DFT results

Crystal; Space group; Case; Theory; Remark; Result
AlN (wurtzite), Zn content 8.33% and Hf content 8.33% of cation sites; -; (0001) film at 0% biaxial strain, one quasi-random Al40Zn4Hf4N48 cell; r2SCAN+rVV10; this method missed its lab check; electromechanical coupling kt² 8.7 %
F-loss channel forming OsO2⁻ in DEA to gaseous OsO2F; -; -; CCSD(T)//ωB97X-D3(BJ); "not checked against measurements; some of this molecule's thresholds have a large triples correction"; thermochemical threshold energy at 0 K 2.06 eV
a-Al2O3 with OH coverage of 7.2 nm⁻²; -; Ti atom (bonded to 4 I, and to 2 O of the surface) of intact adsorbed TiI4, coverage 0.90 per nm²; HSE06 ΔSCF on r2SCAN+rVV10 geometries; "not checked against measurements; one small patch, and a learned potential made the glass; the surface is metastable, as it has a lower form; partly dissociated, with a bond stretched by over 18%; a bond of the surface opens; less sure for a transition metal in a compound"; core-level Ti 2p3/2 binding-energy shift (relative to Ti bonded to 4 I in gaseous titanium tetraiodide) -1.01 eV
Rh; Fm-3m; jump of one solute Ta atom into a neighboring Rh vacancy, 2.69 Å jump with fractional vector 0, 0.5, 0.5; PBEsol + a wind-force scattering model; "the same calculation in r2SCAN missed its lab check; its sign is often wrong in transition metals"; electron-wind coefficient K, the wind's effective charge times the resistivity (negative if pushed along the electron flow) (current along the jump) 100 μΩ cm
Cu2Al3; P-3m1; Cu on Al's site, the 1a Al site; RPBE + dilute-defect thermodynamics; "not checked against measurements; defects are too plentiful for the dilute model"; effective formation energy at low temperature (stoichiometric crystal) 0.20 eV
cubic Ir1 La4 Mg1; F-43m, cubic; r2SCAN structure; DFT-r2SCAN; -; "ballistic conductance per area (across the (001) plane) 0.170 ×10¹⁵ S/m²; ballistic conductance per area (across the (110) plane) 0.166 ×10¹⁵ S/m²; ballistic conductance per area (across the (111) plane) 0.168 ×10¹⁵ S/m²"
gas-phase reaction AsMe2Cl → AsMe2 + Cl; -; -; CCSD(T)//PBE0-D3(BJ); -; bond dissociation enthalpy at 298 K 329.0 kJ/mol
tetragonal Ge2 La1 Pd2; I4/mmm, tetragonal; r2SCAN structure; LAK + Boltzmann transport with a constant mean free path; the same calculation in r2SCAN missed its lab check; "apparent carrier density from the size of the mean Hall coefficient at 295 K 7.65 ×10²² cm⁻³; Hall mobility at 295 K per nm of mean free path 0.662 cm²/(V s)"
amorphous indium-zinc oxide (1:3 In:Zn); -; "O atom (bonded to 2 In and 2 Zn; 3.13 Å from the defect) at interstitial H (charge +1; as a hydroxyl; nearest metals Zn at 2.5 Å, Zn at 2.5 Å, Zn at 2.5 Å, Zn at 2.6 Å and Zn at 2.7 Å)"; DFT-r2SCAN; "such values missed their lab check; a learned potential made the glass"; "quadrupole coupling C_Q of ¹⁷O -1.89 MHz; field-gradient asymmetry η 0.44"
monoclinic O6 Re2 Sb1; C2/c, monoclinic; r2SCAN structure, axes b < c < a; r2SCAN with spin–orbit coupling + Boltzmann transport with a constant mean free path; "the same calculation in r2SCAN missed its lab check; so anisotropic that a polycrystal's value can lie far from the mean"; "apparent carrier density from the size of the mean Hall coefficient at 295 K 1.25 ×10²² cm⁻³; Hall mobility at 295 K per nm of mean free path 1.61 cm²/(V s)"
the gas-phase dissociation CoCp(CO)(PH3) → CoCp(CO) + PH3; -; -; ωB97M-V//ωB97X-D3(BJ); "not checked against measurements; the double hybrid and the other functionals disagree"; bond dissociation energy at 0 K 0.71 eV
Σ37 (610)[001] symmetric tilt grain boundary in rock-salt MgO; -; -; DFT-r2SCAN; not checked against measurements; "work of separation to the crystal's plain, relaxed faces 1.05 J/m²; work of cleaving the perfect crystal on the boundary's planes 2.69 J/m²"
Ti in place of one Al atom 2.1 Å below the Al/Ru-terminated RuAl(110) surface; -; -; BEEF-vdW on rescaled rev-vdW-DF2 geometries; the same calculation in rev-vdW-DF2 missed its lab check on pure metals; "substitution energy (Ti taken from solid Ti, Al returned to solid Al) -0.58 eV; segregation energy (from the like site 4.2 Å deep, negative if this site is favored) -0.04 eV"
the gas-phase dissociative electron attachment e⁻ + CoEt(CO)3 → CoEt(CO)2⁻ (rearranged) + CO; -; -; PBE0-D3(BJ)//ωB97X-D3(BJ); "not checked against measurements; the double hybrid and the other functionals disagree"; thermochemical threshold energy at 0 K 0.13 eV
complex-formation equilibrium Cu(H2O)4⁺ + CO3²⁻ = Cu(CO3)(H2O)⁻ + 3 H2O in aqueous medium; -; ligand, in any protonation state: carbonate; r2SCAN-D4/SMD//B3LYP-D4 with 12 explicit outer waters; "the same calculation in ωB97M-V/SMD missed its lab check; the method's mean absolute error on like measurements is 1.9 log units"; log10 of the binding constant at 25 °C 7.1
defect of charge +2 consisting of holes self-trapped as a peroxide in an amorphous oxide of indium, gallium and zinc in the atomic ratio 1:3:6; -; on atoms within a few Å of an O site at the top of the valence band, originally bonded to Ga at 1.86 Å, Zn at 1.92 Å, In at 2.11 Å; HISS; "a learned potential made the glass; not checked against measurements, and a related check on crystals missed; a single hole may be bound too weakly; one site in one model; a lower form of another sort isn't counted"; effective correlation energy U -0.31 eV
a-InGaZnO4 at a low density of 5.24 g/cm³; -; "O atom (bonded to 1 In, 1 Ga and 1 Zn; 3.39 Å from the defect) at an O vacancy (charge 0; the missing O was bonded to 2 In, 1 Ga and 1 Zn; nearest metals Ga at 1.6 Å, Zn at 1.7 Å, In at 2.5 Å, In at 3.2 Å and Ga at 3.8 Å)"; LAK on r2SCAN geometries; "such values missed their lab check; a learned potential made the glass"; quadrupole coupling C_Q of ¹⁷O 4.82 MHz
complex formed between AlH(CH3)2 and OH prior to the gas-phase abstraction yielding AlH(CH2)(CH3) and H2O; -; doublet; PBE0-D3(BJ)//ωB97X-D3(BJ); not checked against measurements; enthalpy at 298 K relative to the separated reactants -218.4 kJ/mol
monoclinic B2 La5 N6; C2/m, monoclinic; r2SCAN structure, axes b < c < a; r2SCAN with spin–orbit coupling + Boltzmann transport with a constant mean free path; "the same calculation in r2SCAN missed its lab check; so anisotropic that a polycrystal's value can lie far from the mean"; ordinary weak-field Hall coefficient at 295 K (negative if electron-like) (averaged over directions) -23.0 ×10⁻¹⁰ m³/C
gas-phase reaction [Y(vinyl)3]2 → 2 Y(vinyl)3; -; -; PBE0-D3(BJ); not checked against measurements; "dissociation enthalpy at 298 K 203.6 kJ/mol; reaction entropy at 298 K and 1 bar 218 J/(mol K)"
amorphous gallium-zinc oxide (1:2 Ga:Zn); -; "Zn atom (neighbours O at 1.94, 1.95, 1.98 and 2.04 Å; nearest metal Zn at 2.76 Å; 2.41 Å from the defect) at interstitial H (charge 0; as H on metal; nearest metals Zn at 1.8 Å, Zn at 2.3 Å, Zn at 2.4 Å, Ga at 2.7 Å and Ga at 2.8 Å)"; HSE06 on r2SCAN geometries; "a learned potential made the glass; the structure isn't a minimum in HSE06; the isotropic part lacks core polarization; this form is never the stable one in HSE06"; "isotropic ⁶⁷Zn hyperfine coupling -10.0 MHz; principal ⁶⁷Zn hyperfine value (smallest in size) -8.3 MHz; principal ⁶⁷Zn hyperfine value (middle in size) -10.7 MHz; principal ⁶⁷Zn hyperfine value (largest in size) -11.1 MHz"
near-interface V_N, Si3N4 on the polar faces of Al0.25Ga0.75N; -; 3.7 Å into the amorphous Si3N4 from interface 2, the N face, (000-1), of Al0.25Ga0.75N against Si3N4, at a site bonded to 3 Si; DFT-HSE06; "one site in one model; the carrier is trapped on other atoms nearby; this method missed its lab check"; isotropic N-14 hyperfine coupling of the atom with the most spin (charge state 0) 27.3 MHz
Si substituting for Hf at the 180° domain wall on (100) in ferroelectric orthorhombic (Pca2_1) HfO2; -; with the tetragonal pattern kept and the polar layers in register, charge 0, defect at (0, 0, 0) of the non-polar parent's cell, one defect per 51 Å² of wall, wall moving with oxygen staying in its cation tetrahedron; PBEsol on r2SCAN+rVV10 geometries; "not checked against measurements; depends on the cell's width"; barrier for the same area of wall without the defect 0.321 eV
amorphous multicomponent oxide with In, Ga and Zn cations in a mole ratio of 3:1:2; -; "O atom (bonded to 1 Ga and 3 Zn; 2.97 Å from the defect) at an O vacancy (charge 0; the missing O was bonded to 1 In, 1 Ga and 2 Zn; nearest metals In at 1.4 Å, Zn at 1.8 Å, Zn at 2.6 Å, Ga at 3.0 Å and Ga at 3.6 Å)"; LAK on r2SCAN geometries; "such values missed their lab check; a learned potential made the glass"; quadrupole coupling C_Q of ¹⁷O -4.11 MHz
hydrolytic scission of the Si–N linkage of SiF3-NHSiH3, a molecular model of silicon nitride, facilitated by F⁻ in aqueous medium; -; 3 further explicit waters, etchant at 1 mol/L, associative path; ωB97M-V/C-PCM//B3LYP-D4; this method missed its lab check; Gibbs energy of the product complex relative to the separated reactants (25 °C) -37.0 kJ/mol
elemental silicon; -; Sb(Si), charge +1, no free-carrier scattering, 1e20 defects/cm³; PBEsol (partly with r2SCAN force constants) + T-matrix and Boltzmann transport; the same calculation in r2SCAN missed its lab check on dopants that give free carriers; "mean phonon-defect scattering rate from the mass change alone (1 THz) 0.45 ns⁻¹; mean phonon-defect scattering rate from the mass change alone (1.5 THz) 3.4 ns⁻¹; mean phonon-defect scattering rate from the mass change alone (2 THz) 24 ns⁻¹; mean phonon-defect scattering rate from the mass change alone (3 THz) 150 ns⁻¹; mean phonon-defect scattering rate from the mass change alone (4 THz) 53 ns⁻¹; mean phonon-defect scattering rate from the mass change alone (6 THz) 50 ns⁻¹"
4H-carborundum; P63mc, hexagonal; Ni(C), 4H polytype, quasi-cubic (k) C site, neutral, 1e20 defects/cm³; r2SCAN + T-matrix and Boltzmann transport; this method missed its lab check; "lattice thermal conductivity at 300 K (perpendicular to c) 125 W/(m K); lattice thermal conductivity at 300 K (along c) 114 W/(m K)"
gaseous Al(NCO)2⁻; -; singlet, anion of: bis(isocyanato)aluminium; ωB97X-D3(BJ); -; "zero-point energy 0.709 eV; lowest harmonic wavenumber 37 cm-1; highest harmonic wavenumber 2327 cm-1"
C40 niobium disilicide; -; (10-10) top surface, current in that plane and perpendicular to [-12-10], single crystal with fully diffuse surfaces; r2SCAN + a Boltzmann size-effect model; "not checked against measurements; its bulk resistivity comes from a calculation that missed its lab check"; "square-wire resistivity at 295 K (5 nm wide) 41.6 μΩ cm; square-wire resistivity at 295 K (10 nm wide) 30.7 μΩ cm; square-wire resistivity at 295 K (20 nm wide) 25.7 μΩ cm"
amorphous Si52N56H16 (a model of Si-rich SiN:H at 13 at.% H concentration); -; reaction Si-N + NH3 → Si-NH2 + H-N of one molecule with one Si-N bond, at one 1.83 Å bond picked for a low product, with the attacked Si bonded to 3 N and 1 Si, and the leaving N to 3 Si at angles of 114° and 125° to the bond; PBE0-D3(BJ) on r2SCAN+rVV10 geometries; "barely checked against measurements; the glass is a bond-switching model; probably about 0.2 eV too low, to judge by coupled cluster on molecules"; "transition-state energy (relative to the free gas and the empty glass) 0.44 eV; activation barrier (from the molecule's lowest state beside the bond) 1.16 eV"
gas-phase reaction Ir(acac)(cod) → Ir(cod) + acac; -; acac: acetylacetonato, cod: 1,5-cyclooctadiene; r2SCAN-D4//PBE0-D3(BJ); not checked against measurements; bond dissociation enthalpy at 298 K 491.1 kJ/mol
Y3Pd4; R-3; r2SCAN structure; DFT-PBEsol; -; mean Fermi velocity 4.25 ×10⁵ m/s